Computed values

With r2SCAN meta-GGA, we obtain for a lead atom occupying an indium lattice site (Pb_In) (site 3 of 3) in NiIn6 in P4/mmm, #123 (1 in 24) an average of the 2 shortest interatomic distances from the doping site of 2.779 Å.
With r2SCAN+rVV10, we obtain for a tantalum atom occupying a mercury lattice site (Ta_Hg) in mercury oxide (HgO) in P3_221, #154 (8.33% Ta) an average of the 2 shortest interatomic distances from the doping site of 1.855 Å and a relative change in volume per atom of 5.604 %.
Calculations on a niobium atom occupying a titanium lattice site (Nb_Ti) in TiV2Sn in P4_2/mmc, #131 (12.5% Nb) with r2SCAN meta-GGA (remark: doubtful: the cells may differ in a second way, such as a distortion that only some of them made, so their differences needn't come from the stated change) yield an average of the 2 shortest interatomic distances from the doping site of 2.403 Å.
Calculations on Si substituting for O (site 1 of 2) in 6H-BaFeO3 in P63/mmc (1 in 18) with r2SCAN meta-GGA yield an average of the 2 shortest interatomic distances from the doping site of 1.604 Å and a relative change in volume per atom of 13.12 %.